Simulation summary

1. amorphous HfO2 with 6.7 OH per nm², (cyclopentadienyl)tris(dimethylamido)hafnium adsorbed on a full inhibitor layer of octylphosphonic acid (bound by OctPO3H2 + OH* → PC8H17O3* + H* + H2O; 5.0 per nm²), less one molecule per cell,, 1.19 nm² cell: ωB97M-V//r2SCAN+rVV10 (remark: not checked against measurements; one patch of a glass that a learned potential made; the reference layer relaxed to a lower form) ΔE_ads for the molecularly adsorbed state (negative = stable) -0.88 eV
2. bare TiN(100) slab, (cyclopentadienyl)tris(dimethylamido)zirconium adsorbed on a full inhibitor layer of butanethiol (bound by BuSH → C4H9S* + ½ H2; 5.6 per nm²), slab cell with a surface area of 1.78 nm²: rev-vdW-DF2//r2SCAN+rVV10 (remark: not checked against measurements; the reference layer relaxed to a lower form) ΔE_ads for the molecularly adsorbed state (negative = stable) -0.48 eV